PET-OMat-S (machine-learned potential) run on La3HfN2 in I4/mmm finished: modulus of rigidity (Hill average) = 39.82 GPa, E_Hill = 102.7 GPa, elastic stiffness coefficient c11 = 116.5 GPa, elastic stiffness coefficient c12 = 55.19 GPa, elastic stiffness coefficient c13 = 46.69 GPa, elastic stiffness coefficient c33 = 226.8 GPa
PET-OMAD-S (machine-learned potential) run on Ge7Si2C3 in P3m1 finished: modulus of rigidity (Hill average) = 45.92 GPa, E_Hill = 119.5 GPa, elastic stiffness coefficient c11 = 147.2 GPa, elastic stiffness coefficient c12 = 52.71 GPa, elastic stiffness coefficient c13 = 79.80 GPa, elastic stiffness coefficient c33 = 212.4 GPa
MACE-MPA-0 (machine-learned potential) run on Sc4PtPd2Zn in R-3m finished: modulus of rigidity (Hill average) = 38.56 GPa, E_Hill = 101.9 GPa, elastic stiffness coefficient c11 = 150.5 GPa, elastic stiffness coefficient c12 = 69.93 GPa, elastic stiffness coefficient c13 = 63.15 GPa, elastic stiffness coefficient c33 = 160.0 GPa
PET-MAD-S 1.6 (machine-learned potential) run on Ag2ZnSiS2Te2 in Cm finished: modulus of rigidity (Hill average) = 17.32 GPa, E_Hill = 46.58 GPa, largest normal-mode wavenumber at the simulation cell's Brillouin-zone center = 463.4 cm⁻¹, relative energy E_rel (reference: Fmm2 ordering) = -15.18 meV/atom, ν_H = 0.345, polycrystalline P-wave velocity = 3.731 km s⁻¹
PET-OMAD-S (machine-learned potential) run on ordered Cd0.6Zn0.4Te in I-4m2 finished: modulus of rigidity (Hill average) = 17.22 GPa, E_Hill = 45.49 GPa, elastic stiffness coefficient c11 = 68.42 GPa, elastic stiffness coefficient c12 = 22.04 GPa, elastic stiffness coefficient c13 = 35.83 GPa, elastic stiffness coefficient c33 = 57.78 GPa
SevenNet-l3i5 (machine-learned potential) run on FeNi4In5 in P4/mmm finished: modulus of rigidity (Hill average) = 20.16 GPa, E_Hill = 57.33 GPa, elastic stiffness coefficient c11 = 128.9 GPa, elastic stiffness coefficient c12 = 113.6 GPa, elastic stiffness coefficient c13 = 119.7 GPa, elastic stiffness coefficient c33 = 142.5 GPa
PET-OMAD-S (machine-learned potential) run on ordered Ga0.5Al0.5As0.25Sb0.75 in Fmm2, Amm2 order finished: modulus of rigidity (Hill average) = 30.39 GPa, E_Hill = 76.82 GPa, largest normal-mode wavenumber at the simulation cell's Brillouin-zone center = 333.7 cm⁻¹, relative energy E_rel (reference: Pmm2 ordering) = -3.326 meV/atom, ν_H = 0.264, Vickers hardness predicted by an empirical model = 4.590 GPa
MACE-MPA-0 (machine-learned potential) run on In3Sn in P63/mmc finished: modulus of rigidity (Hill average) = 1.63 GPa, E_Hill = 4.82 GPa, elastic stiffness coefficient c11 = 34.93 GPa, elastic stiffness coefficient c12 = 33.24 GPa, elastic stiffness coefficient c13 = 25.91 GPa, elastic stiffness coefficient c33 = 47.36 GPa